Calculated properties

Formula	Case	Functional	Remark	Quadrupole coupling C_Q of ¹⁷O [MHz]	Field-gradient asymmetry η
amorphous InGaZnO4	O atom (neighbours Ga at 1.93 Å (which has 4 O), Zn at 2.01 Å (5 O), Zn at 2.06 Å (4 O), In at 2.23 Å (6 O); 3.59 Å from the defect) at an O vacancy (charge +2; the missing O was bonded to 1 In and 3 Zn; nearest metals Zn at 2.0 Å, In at 2.2 Å, Zn at 2.4 Å, Zn at 2.7 Å and Zn at 3.3 Å)	LAK on r2SCAN geometries	such values missed their lab check; a learned potential made the glass; includes a lasting rearrangement of the glass	-2.39	0.79